Computed values

Calculations on B on Si's site next to Pt on Si's site in diamond cubic Si (space group Fd-3m) (net spin 0 μB at charge +1 and 1 μB at charge 0) with HSE06 (remark: from an extrapolated curve; such barriers missed their lab check, and real ones can be far lower) yield a classical electron trapping barrier from configuration-coordinate potential energy curves, defect charge +1 before capture of 1.44 eV and a classical h⁺ capture barrier (CCD curve crossing, q_initial = 0) of 0.18 eV.
Calculations on a Re dopant on a Ce site in ceria (cerium dioxide) with r²SCAN with HSE06 band edges (remark: such peaks were too low in GaN) yield a vertical emission energy for radiative hole capture by the +2 state of 1.60 eV.
With PBEsol ΔSCF on r²SCAN+rVV10 geometries, we obtain for a C atom (in C5H7O2; bonded to O and 2 C; one of 2 alike) of reacted acetylacetone (enol) (split into C5H7O2 (on In) and H (on O)) on (111) facet of In2O3 in the bixbyite structure, hydroxylated to 3.4 bridging OH per nm² (coverage 0.56 × 10¹⁴ cm⁻²) (remark: other products may be lower; less sure, as electrons probably drifted into a level that the hole pulls down) a BE(C 1s) relative to E_vac of the surface prior to adsorption (single-line experimental calibration) of 291.28 eV.
With r2SCAN, we obtain for a pair made of a Mg dopant on a Ga site and a Te dopant on a P site in zinc-blende gallium(III) phosphide (q = 0) (remark: such values missed their lab check, which had only other elements; one k-point can split like atoms by about 0.3 eV) a ΔEB(P 2p) relative to the perfect crystal (initial state, mean of 3 atoms 3.0 Å from the defect centre) of -0.65 eV, a ΔEB(Ga 2p) relative to the perfect crystal (initial state, mean of 3 atoms 3.3 Å from the defect centre) of 0.24 eV, a ΔEB(Ga 2p) relative to the perfect crystal (initial state, mean of 2 atoms 4.0 Å from the defect centre) of -0.08 eV, a ΔEB(Ga 2p) relative to the perfect crystal (initial state, mean of 3 atoms 4.8 Å from the defect centre) of -0.13 eV and a ΔEB(P 2p) relative to the perfect crystal (initial state, mean of 3 atoms 5.1 Å from the defect centre) of 0.11 eV.
Calculations on a single Mn atom adsorbed on Ir(111) at a biaxial strain of −3% with PBEsol (remark: not checked against measurements) yield a lowest-barrier direction's hop activation energy of 0.170 eV.
With r²SCAN + harmonic transition-state theory, we obtain for a Si dangling bond (backed by three Si) near the interface of HfSiO4 on Si(001) (0.6 Å into the Si from interface 1, the upper (001) face of Si against HfSiO4, total charge 0, reaction: Si-H + H2O → Si-OH + H2) (remark: one path at one site in one model; only H's modes are counted; no tunnelling; not checked against measurements) a forward H/D kinetic isotope effect at 125 °C of 3.2, a forward H/D kinetic isotope effect at 400 °C of 2.0, a reverse-rate isotope ratio, H over D, at T = 125 °C of 1.5 and a reverse-rate isotope ratio, H over D, at T = 400 °C of 1.6.
Calculations on CH2CCH2 adsorbate on the Si-terminated (011) surface of IrSi (axis setting b < a < c) precovered with 16.5 Si atoms per nm² (A = 1.57 nm²) with RPBE//rev-vdW-DF2 (remark: the same calculation in rev-vdW-DF2 missed its lab check on clean surfaces; the surface itself rearranges) yield a ΔE_ads (negative for stable adsorption) of -1.84 eV and a weakening of adsorption relative to the clean surface (positive if weaker) of -0.91 eV.
With r2SCAN, we obtain for a Ga atom (bonded to 4 O; to 5 O without the defect; 2.30 Å from the defect) at an O vacancy with one H 3.1 Å away (charge -1; as H on metal; the missing O was bonded to 3 Ga; the metals nearest to the vacant site are Ga at 1.6 Å, Ga at 2.3 Å, Ga at 2.6 Å, Ga at 3.0 Å and Zn at 3.2 Å) in amorphous 1:4:1 indium-gallium-zinc oxide (remark: not checked against measurements; a learned potential made the glass; it may ionize in a larger cell; metals trap two of the electrons, and in HSE06 such forms are almost never as stable as charge +1; includes a lasting rearrangement of the glass; without the cell's charged background, about 0.2 eV higher per unit of positive charge; with the core hole its sign may differ) an initial-state Ga 1s core-level shift (CLS) from the mean Ga binding energy in the defect-free film of 0.00 eV and a ΔEB(Ga 1s, initial state) with respect to the same site in the defect-free cell of 0.06 eV.
Calculations on the etch step (*Br)(*O)2ZnBr → the surface without it + ZnBr2(g) (ZnBr2 leaving; once the site has reacted with 2 HBr) on unterminated a-InGaZnO4 slab (at the Zn that starts bonded to O at 1.92, O at 2.03, Br at 2.33 and Br at 2.63 Å, whose 1.92 Å bond breaks, whose 2.03 Å bond breaks, 1.16 nm² cell) with RPBE//r²SCAN+rVV10 (remark: not checked against measurements; it's only for a move to another site; one patch of a glass that a learned potential made; other bonds change too) yield a reaction energy to the adsorbed products, before desorption of -0.11 eV.
Calculations on a pair made of a C dopant on a Si site and a F dopant on an O site in low quartz (silicon dioxide) (total spin moment of 0 μB in the +1 charge state and 1 μB in the 0 charge state, with a metastable structure in the 0 charge state) with HISS (remark: such values missed their lab check) yield an E_rel (q = +1, from the q = 0 geometry) of 2.70 eV, a mean number of phonons emitted (Huang–Rhys factor) on relaxing in charge state +1 from the charge 0 geometry of 48, an effective harmonic phonon energy of the q = +1 potential energy curve in the +1/0 configuration coordinate diagram of 52 meV, an E_rel (q = 0, from the q = +1 geometry) of 2.08 eV, a mean number of phonons emitted (Huang–Rhys factor) on relaxing in charge state 0 from the charge +1 geometry of 33 and an effective harmonic phonon energy of the q = 0 potential energy curve in the +1/0 configuration coordinate diagram of 57 meV.
With r2SCAN, we obtain for W substituted on the Co sublattice at the Si-terminated CoSi2(111) ‖ Ru(0001) coincidence interface (most strongly compressed Co site, area per solute 0.86 nm², surface cells matched 7:13, θ = 5.2°, ε(Ru) = 2% and 2%) (remark: not checked against measurements; an idealized interface, with no sites tried inside the Ru) a segregation energy from its most stable form, off the lattice sites beside an empty Co site, in bulk CoSi2 (negative if bound) of -1.06 eV.
With r2SCAN, we obtain for P on Al sites at the coincidence-matched interface of Si-terminated 3C-SiC(111) with Al3Sc(111) (solute substitution for Al at a distance of 1.3 Å from the interface plane, one solute per 1.16 nm², 4:13 surface-cell coincidence, 13.9° rotation, strain on SiC 4.1% and 4.1%) (remark: not checked against measurements; an idealized interface, with no sites tried inside the SiC) a segregation energy from substitutional solution in the Al3Sc bulk (negative when the solute is bound) of -1.11 eV.
With HSE06 on r²SCAN geometries, we obtain for an O atom (bonded to 2 In and 2 Zn; 2.63 Å from the defect) at an O vacancy holding two H (charge +2; as one H on metal and a hydroxyl; the missing O was bonded to 3 In and 1 Zn; nearest metals In at 2.1 Å, In at 2.1 Å, Zn at 2.5 Å, In at 2.6 Å and Zn at 3.2 Å) in amorphous In-Ga-Zn oxide (In:Ga:Zn = 2:1:3) (remark: such values missed their lab check; a learned potential made the glass) a ¹⁷O quadrupolar coupling constant C_Q of -2.65 MHz.
With r²SCAN ΔSCF on r²SCAN+rVV10 geometries, we obtain for a Cl atom (in ClH2Si; bonded to Si, and to Cu of the surface) of reacted SiH2Cl2 (split into ClH2Si (on Cu) and Cl (on Cu)) on bare Cu(100) slab (coverage 0.99 × 10¹⁴ cm⁻²) (remark: not checked against measurements; other products may be lower) a ΔBE(Cl 2p3/2) vs. Cl bonded to Si in SiH2Cl2(g) (adsorbate-free surface work function Φ added) of -2.63 eV, a Cl 2p3/2 BE shift, initial-state part (adsorbate-free surface WF added, reference: Cl bonded to Si in gas-phase SiH2Cl2) of 0.41 eV and a Cl 2p3/2 BE shift due to final-state effects, referenced to Cl bound to Si in SiH2Cl2 vapor (WF of the adsorbate-free surface added to the BE) of -3.04 eV.
Calculations on Hf diffusion along the coincidence interface of Rh(111) with O-terminated α-quartz SiO2(0001) (matched at 13:4 surface cells, rotated by 13.9°, SiO2 strained by -1.5% and -1.5%) with PBEsol (remark: the same calculation in r2SCAN missed its lab check; an idealized interface) yield an energy of substitutional Hf relative to the lowest-energy Hf configuration there of 0.00 eV.
Calculations on Mo on Al's site in wurtzite AlN (space group P63mc) (net spin 4 μB at charge -1 and 5 μB at charge -2) with HSE06 (remark: such energies were too low in their lab check) yield a vertical photoionisation energy for electron release from charge state -2 of 1.41 eV and a vertical PL energy, valence band hole captured by the defect at q = -2 of 4.18 eV.
With ωB97M-V//ωB97X-D3(BJ), we obtain for the gas-phase dissociative electron attachment e⁻ + RhCp(CO)(NCMe) → RhCp(NCMe)⁻ + CO (NCMe: acetonitrile) (remark: not checked against measurements) a reaction threshold energy from thermochemistry at 0 K of 0.46 eV.
Calculations on a pair made of a La dopant on a Hf site and a W dopant on a Hf site in HZO (HfZrO4) (space group Pc) (polar orthorhombic phase, Hf and Zr in alternate (001) planes, charge -1, spin 1, about C1 symmetry, nucleus: Zr with 7 O at 2.03 to 2.26 Å, 3.45 Å from the atom with the most spin) with PBEsol on HSE06 geometries yield a Voronoi spin population of the atom of 0.010 electrons.
Calculations on a free-standing 2.14 nm thick (001) film of Ru2Al3 (space group I4/mmm) (15 atomic layers, both faces Al-terminated and cut 1.26 Å above the next Ru layer, 300 K, current along [010]) with r2SCAN (remark: not checked against measurements) yield a ballistic conductance per unit width at E − EF = -0.2 eV of 15.0 G₀/nm, a ballistic conductance per unit width at E − EF = -0.1 eV of 14.1 G₀/nm, a ballistic conductance per unit width at E − EF = +0.1 eV of 12.7 G₀/nm and a ballistic conductance per unit width at E − EF = +0.2 eV of 12.0 G₀/nm.
Calculations on t-phase Hf0.5Zr0.5O2 (P42/nmc) with 3.12% Zn (cation-site basis) and 1.56% compensating O vacancies (O-site basis) (polar-phase (001) in-plane lattice, ε∥ = -2%, this phase in its lowest-energy epitaxial orientation, single quasirandom Zr16Hf15ZnO63 supercell) with HSE06 on r²SCAN+rVV10 geometries (remark: not checked against measurements) yield an offset of the highest occupied level from that of the polar Pca2_1 film, aligned at the anions of -0.12 eV and a conduction band edge relative to that of the polar Pca21 film, with levels aligned at the anions of 0.31 eV.
Calculations on a surface Pd atom (bonded to 9 Pd, and to Zn of the adsorbate; level with the adsorbate-free surface's top heavy atom; one of 3 alike) beside the adsorbed product of the step ZnEt2 → ZnEt* + Et* on bare Pd(111) slab (coverage 0.95 × 10¹⁴ cm⁻²) with r²SCAN ΔSCF on r²SCAN+rVV10 geometries (remark: its lab check passed, but had no case like this; the product may have lower forms) yield an EB(Pd 3d5/2) (EF = 0, calibrated to one experimental line) of 335.12 eV, a Pd 3d5/2 relative binding energy (substrate line set to zero) of 0.04 eV, an initial-state Pd 3d5/2 chemical shift referenced to the substrate signal of -0.27 eV and a final-state contribution to the Pd 3d5/2 core-level shift relative to the substrate peak of 0.31 eV.
Calculations on the band of the Rh-F stretch of F bonded to Mo and Rh (mixed with the skeletal bend at Mo bonded to five F and three Rh; 2 modes per cell) at the reacting site after the step MoF6 → MoF5* + F* on bare Rh(111) (1.0 nm² cell) with PBEsol (remark: such values missed their lab check in r2SCAN+rVV10; the product may have lower forms) yield a harmonic freq. (intensity-weighted avg.) of 310 cm^-1.
Calculations on the reaction Ru(chd)(CO)3* → Ru(CO)3* + chd* on Al-terminated RuAl(100) precovered with 1.2 chd per nm² (1.61 nm² cell, chd: 1,3-cyclohexadiene) with r²SCAN+rVV10//rev-vdW-DF2 (remark: the same calculation in rev-vdW-DF2 missed its lab check on clean surfaces' barriers; a lower path may have been missed; any barrier to entering the layer is left out; DFT didn't follow the whole path) yield a saddle-point energy with respect to the gaseous reactant of -0.62 eV.
With r²SCAN with HSE06 band edges, we obtain for interstitial P in beta-MoSi2 (space group P6222) (remark: a lower state may be missing; a further charge may be stable; a charge may not be stable; this method missed its lab check) a most positive stable charge of 3 e.
With r²SCAN on r²SCAN+rVV10 geometries, we obtain for an unsupported (101) nanosheet comprising 6 cationic layers of t-Hf0.5Zr0.5O2 (P42/nmc) (Miller indices for a 3.6 × 3.6 × 5.2 Å cell, alternating Hf and Zr planes, unpassivated, 2 In_Hf + 1 V_O per 45 Å² cell, dopants in the surface cation layer) (remark: not checked against measurements; includes the doped film's leaving its phase) a solution energy per indium atom from bixbyite In2O3, releasing monoclinic HfO2 of -0.355 eV per In and a doping-induced change in the vacuum level difference (dopant-side surface minus opposite surface) of 1.86 eV.
With HSE06, we obtain for C on Al's site next to C on O's site in alpha-Al2O3 (space group R-3c) (charge 0, spin 1/2, about C1 symmetry, nucleus: C with 1 C at 1.34 Å and 2 O at 1.36 to 1.37 Å, part of the defect, 1.34 Å from the atom with the most spin) a smallest-magnitude principal value of the ¹³C hyperfine tensor of -32.6 MHz, an A(¹³C) principal value (second largest in magnitude) of -35.7 MHz, a largest-magnitude principal value of the ¹³C hyperfine tensor of -47.2 MHz and a core contribution to A_iso(¹³C) of 3.30 MHz.
Calculations on an O vacancy filled by one H in amorphous SnO2 with DD-PBE0 (remark: a learned potential made the glass; not checked against measurements; leaves out levels buried in the valence band; some of its traps are shallow in r2SCAN, and may ionise in a larger cell) yield a σ(occupied KS defect level) over sites, q = -1 of 0.49 eV.
With r2SCAN, we obtain for interfacial diffusion of Ni along the Ti-terminated Rh(111)–TiN(111) coincidence boundary (surface cell ratio 16:13, misorientation 13.9°, ε1 = -0.4% and ε2 = -0.4% in TiN) (remark: this method missed its lab check; an idealized interface; metastable, as the host can rebuild around the defect) a solute segregation energy from the preferred site in bulk rhodium (negative for binding) of -0.12 eV.
Calculations on water-induced Si–O bond rupture in a low-κ organosilicate modeled as a Si(CH3)3-OH cluster in aqueous solution (extra explicit H2O: 3, medium: pure water, mechanism: direct with no adduct) with DLPNO-CCSD(T)/CBS//B3LYP-D4 plus ωB97M-V/SMD solvation (remark: this method missed its lab check) yield an effective activation Gibbs energy at 25 °C (maximum rise above the lowest preceding minimum, reactants included) of 170.8 kJ mol⁻¹ and a log10 k (Eyring, per bond, k in s⁻¹, 25 °C, pure water) of -17.1.
Calculations on an O atom (bonded to 2 In and 1 Ga; 3.26 Å from the defect) at an O vacancy holding one H (charge +1; as H on metal; the missing O was bonded to 3 In; nearest metals In at 2.0 Å, In at 2.5 Å, In at 3.2 Å, In at 3.3 Å and Ga at 3.5 Å) in amorphous 3:2:1 indium-gallium-zinc oxide with r2SCAN (remark: such values missed their lab check; a learned potential made the glass; the sign means little, as η is near 1) yield a ¹⁷O quadrupolar coupling constant C_Q of 5.11 MHz and an electric-field-gradient (EFG) asymmetry η of 0.94.
With DD-r²SCAN, we obtain for a pair made of a Ga dopant on a Si site and a Si-site vacancy in 4H-silicon carbide (Si(h) and Si(k) sites, total magnetization 3 μ_B (q = -2) and 2 μ_B (q = -3)) (remark: the spin is unsure; the pair isn't bound at some charges; such values missed their lab check) an E_rel (q = -2, from the q = -3 geometry) of 0.35 eV, a mean number of phonons emitted (Huang–Rhys factor) on relaxing in charge state -2 from the charge -3 geometry of 4.8, an effective harmonic phonon energy of the q = -2 potential energy curve in the -2/-3 configuration coordinate diagram of 64 meV, an E_rel (q = -3, from the q = -2 geometry) of 0.35 eV, a mean number of phonons emitted (Huang–Rhys factor) on relaxing in charge state -3 from the charge -2 geometry of 4.6 and an effective harmonic phonon energy of the q = -3 potential energy curve in the -2/-3 configuration coordinate diagram of 68 meV.
Calculations on bulk TaN in the WC structure, free of defects (uniaxial extension normal to (0001), 0 K, transverse dimensions held constant, no shearing, minimal periodic cell forbids slip, + = tension) with RPBE yield a σnn(ε = 0%) of -0.2 GPa, a σnn(ε = 3%) of 21.0 GPa, a σnn(ε = 6%) of 38.6 GPa, a σnn(ε = 9%) of 53.3 GPa, a σnn(ε = 12%) of 65.5 GPa and a σnn(ε = 15%) of 75.6 GPa.